| Crystal | Space group | Case | Functional | E_f [eV/atom] |
|---|---|---|---|---|
| NaTaS3 | Cmcm | - | rev-vdW-DF2 | -1.08 |
| LiCrO(SO4) | C2/c | - | r2SCAN+U | -1.93 |
| BiCd4O(BO3)3 | Cm | - | DFT (PBE) | -1.67 |
| CeIrSn | P-62m | - | DFT (r2SCAN) | -0.91 |
| Sr2LaGaS5 | Fmmm | - | DFT (r2SCAN) | -2.00 |
| MgP4 | P21/c | - | HSEsol | -0.38 |
| LuTaN2 | P63/mmc | - | DFT (r2SCAN) | -1.73 |
| CrVO3 | P2/c | - | r2SCAN+U | -2.44 |
| SrPd2AuZn2 | Imma | - | DFT (r2SCAN) | -0.64 |
| UVF6 | Fm-3m | - | r2SCANh | -3.85 |
| BaSc2OF6 | Amm2 | - | DFT (r2SCAN) | -4.17 |
| Sr3HfNb2O9 | P-3m1 | no spin | DFT (r2SCAN) | -3.24 |
| NaBeB6 | R-3m | - | DFT (PBE) | 0.21 |
| Ti3Fe9Si4 | Pm-3m | - | DFT (r2SCAN) | -0.40 |
| WMoO6 | Pmn21 | - | DFT (PBE) | -2.05 |
| olivine-type LiInGeO4 | - | - | DFT (r2SCAN) | -1.98 |